Calculated properties

tetragonal Ti2RuNiBi2 (I-42d) by HSE12 => calculated bandgap energy 0.79 eV
orthorhombic Ga2GeO5 (Pnnm) by DFT (PBEsol) => calculated bandgap energy 2.50 eV
Cs5F4Cl (C2/m), (100) surface, 12.5 Å film by HISS => calculated bandgap energy 5.45 eV
hexagonal YAgSn(10-10) slab (P6_3mc), 8.1-Å-thick slab by DFT (PBEsol) => calculated bandgap energy 0.00 eV